DFT results

When the gas-phase abstraction TaH3Cp2 + CH3 → TaH2Cp2 + CH4 is calculated with ωB97X-D3(BJ), the Ta-H distance (reacting bond in the first reactant) is 1.77 Å, the Ta-H Mayer bond order (reacting bond in the first reactant) is 0.92 and the Hirshfeld charge on the Ta in the first reactant is 0.25 e.